Calculated properties

formula	symmetry	system	method	remark	result
SnSi2Ge3	#12	(110)-oriented surface, H-capped slab of thickness 7.9 Å	SCAN+rVV10	doubtful: it includes the strain energy of another functional's geometry	γ (relative to bulk and molecular H2) 0.321 J m⁻²
LaScNi2Si2	#164	(11-20)-oriented surface, film thickness 4.1 Å	HISS	doubtful: it includes the strain energy of another functional's geometry	surface formation energy 1.55 J m⁻²
K5CuBi2	#166	-	DFT (r2SCAN)	-	electron band mass 0.16 mₑ
CuNiAl12	#148	-	EAM (force field)	-	isotropic shear modulus μ (Hill approximation) 35.49 GPa; Hill Young's modulus EH 94.23 GPa; elastic stiffness c11 143.4 GPa; elastic stiffness c12 68.86 GPa; elastic stiffness c13 62.53 GPa; elastic stiffness c33 144.5 GPa
InAuNiSn	#12	(010)-oriented surface, film thickness 8.3 Å	DFT-PBEsol	-	average DOS within approximately ±0.2 eV of the Fermi level 0.581 states/eV per atom
Pd4CuAl3	#123	(110)-oriented surface, film thickness 6.4 Å	DFT-PBEsol	-	work function Φ 4.84 eV
MnFe5CoNi	#71	neutral Ni-site vacancy, 32 atoms per supercell	DFT (r2SCAN)	-	mean radial shift ⟨Δr⟩ of the defect's first neighbours (negative if inward) -0.121 Å; largest displacement of a host atom 0.121 Å
Pt3Al	P4/mbm	Ag substituting for Al, 1 in 8	hybrid DFT (HSE06)	doubtful	substitution energy 3.89 eV
Fe5WSi4	P4/mmm	(110) surface, 5.8 Å film	DFT-PBEsol	-	mean nearest-neighbor separation 2.353 Å; z_max − z_min of the slab's atomic positions 4.102 Å; minimum interatomic distance 2.300 Å
CsScS2	#160	(11-20)-oriented surface, film thickness 5.7 Å	DFT-PBEsol	-	surface formation energy 0.53 J m⁻²
PdAg2	#62	(001)-oriented surface, film thickness 18.1 Å	DFT (r2SCAN)	-	surface formation energy 1.15 J m⁻²
YURh4B4C2	#65	-	DFT-PBEsol	-	average DOS within approximately ±0.4 eV of the Fermi level 0.706 states/eV per atom; spin polarization near EF 53.51 %; isotropic shear modulus μ (Hill approximation) 59.43 GPa; Hill Young's modulus EH 164.2 GPa; maximum zone-centre vibrational frequency of the computational cell 1295 cm-1; largest local magnetic moment (spin contribution) 1.359 μ_B